α-quartz SiO2(0001) with 9.7 geminal silanols per nm², reaction O-H* + SiMe3(NMe2) → O-SiMe3* + HNMe2 (first ligand exchange), surface supercell of 1.44 nm² by HSE06-D3(BJ)//r²SCAN+rVV10 (remark: not checked against measurements) => adsorption energy before reaction (negative if bound) -0.78 eV, reaction energy (from the separated reactants to the separated products) -0.87 eV, reaction energy (from the separated reactants to the adsorbed products, before desorption) -1.21 eV, desorption energy of the gaseous product 0.33 eV
Si0.5Ge0.5(100)-(2×1), with one H on each dimer atom, etch step (*Ge)2(*SiH)GeH + HCl(g) → (*Ge)2GeHCl + *SiH2 (HCl breaking the Ge-Si dimer bond), 1.22 nm² cell by RPBE//r²SCAN+rVV10 (remark: not checked against measurements; one random arrangement of the alloy) => adsorption energy before reaction (negative if bound) 0.09 eV, reaction energy (from the separated reactants to the product) -0.27 eV
Si(100)-(2×1), with one Cl on each dimer atom, etch step (*Ge)2SiCl2 + Cl2(g) → (*Ge)SiCl3 + *GeCl (Cl2 breaking the Si-Ge back bond; once the site has reacted with 1 Cl2; Ge in place of two of the site's Si neighbours), 1.18 nm² cell by HSE06-D3(BJ)//r²SCAN+rVV10 (remark: not checked against measurements; includes the strain of a crowded layer) => adsorption energy before reaction (negative if bound) -0.19 eV, reaction energy (from the separated reactants to the product) -2.46 eV
β-Si₃N₄(0001), surface coverage 6.0 NH₂ nm⁻² and 6.0 NH nm⁻², reaction N-BCl2* + N2H4 → N-BCl(NHNH2)* + HCl (co-reactant's ligand exchange; following N-H* + BCl3 → N-BCl2* + HCl; the grafted B is bonded to one NH of the surface), surface supercell of 1.50 nm² by RPBE//r²SCAN+rVV10 (remark: not checked against measurements) => adsorption energy before reaction (negative if bound) -0.39 eV, reaction energy (from the separated reactants to the separated products) 0.00 eV, reaction energy (from the separated reactants to the adsorbed products, before desorption) -0.09 eV, desorption energy of the gaseous product 0.09 eV